Crystal & Symmetry & Case & Method & Remark & Surface energy γ [J/m^2] \\
\hline
ZnBe2Te3(33-1) & Cc & - & DFT (r2SCAN) & - & 0.4 \\
Zn3BeO4(102) & I-42m & - & DFT (r2SCAN) & - & 1.2 \\
ThRe2Al10 & Cmcm & (011) surface & DFT (r2SCAN) & - & 1.7 \\
CaGe4O9(110) & C2 & - & DFT (r2SCAN) & may be polar & 1.2 \\